{"compound": "cubic Y2O3", "space_group": "Ia-3", "system": "Hf on Y's site next to a vacancy of Y, charge -1, spin 1/2, on the Y site with 6 O at a mean 2.28 Å and the Y site with 6 O at a mean 2.28 Å, about C1 symmetry, nucleus: Y with 6 O at 2.11 to 2.40 Å, 2.4 Å from the atom with the most spin", "method": "r2SCAN on HSE06 geometries", "remark": "this charge is never the stable one; the isotropic part lacks core polarization", "isotropic ⁸⁹Y hyperfine coupling a [MHz]": 5.40, "axial ⁸⁹Y hyperfine coupling b (A∥ = a + 2b) [MHz]": -0.88}